DFT results

Compound, Space group, Theory, Result
PaPuGa6, P-6m2, r2SCAN, Pa 6d orbital occupancy per atom 3.2; DOS-weighted average of E − EF over occupied Pa 6d states -2.81 eV; Pa 5f orbital occupancy per atom 1.6; DOS-weighted average of E − EF over occupied Pa 5f states -0.70 eV; Pu 6d orbital occupancy per atom 2.7; DOS-weighted average of E − EF over occupied Pu 6d states -3.05 eV
Sr2P2S6, P21/c, r2SCAN, P 3p orbital occupancy per atom 2.9; S 3p orbital occupancy per atom 4.8; occupied S 3p band center relative to the valence band maximum -1.91 eV
Sr3Ce2ZrN6, C2/m, r2SCAN, N 2p orbital occupancy per atom 4.2; occupied N 2p band center relative to the valence band maximum -1.35 eV
C10H15N5O6PbS2, P-1, r²SCAN+rVV10, Pb 6s orbital occupancy per atom 1.9; occupied Pb 6s band center relative to the valence band maximum -6.51 eV; Pb 6p orbital occupancy per atom 1.1; occupied Pb 6p band center relative to the valence band maximum -3.72 eV; C 2p orbital occupancy per atom 2.4; occupied C 2p band center relative to the valence band maximum -6.37 eV